formula, symmetry, system, functional, remark, result
FeB-type TiSi, Pnma, +4.5% shear strain between [010] and [001], r2SCAN, -, density of states within about 0.2 eV of the Fermi level 0.284 states/eV per atom; energy relative to the unstrained cell 9.335 meV/atom; shear stress 4.468 GPa
Cu6InSn, No. 187, +0.75% equibiaxial strain in (0001), optPBE-vdW, -, "density of states within about 0.2 eV of the Fermi level 0.316 states/eV per atom; energy relative to the unstrained cell 0.603 meV/atom; mean in-plane stress, positive in tension 0.988 GPa"
Bi2Ir2O7, No. 227, "(111) in-plane biaxial strain of +1.5%, no out-of-plane cell relaxation", r2SCAN, -, mean distance to the nearest neighbour 2.094 Å; shortest distance from Ir to its first shell of neighbours 2.022 Å; longest distance from Ir to its first shell of neighbours 2.040 Å
Zr8C4N, No. 115, -, SevenNet-l3i5 (machine-learned potential), -, bulk modulus 167 GPa
ScMn3Au12, P4/mmm, on the lattice of ScMn3Pd12, PBEsol, -, net magnetic moment 0.80 μB/atom
La2Ni3MnGa4, No. 115, -, LDA, -, net magnetic moment 0.24 μB/atom
Ag8Bi2Sb, No. 12, -, MACE-MPA-0 (machine-learned potential), without LO-TO splitting, highest zone-center phonon frequency 146 cm-1
Cd2Zn2S3Se, No. 160, -, Stillinger-Weber (force field), -, lowest optical phonon at the zone centre (negative if imaginary) 63.05 cm⁻¹